Calculated properties

tetragonal La₅As₄S (1 1 0) (space group #139), 12.1 Å thick layer / r²SCAN+D4 / mean density of states in a window of roughly ±0.2 eV centred on EF 0.239 states/eV per atom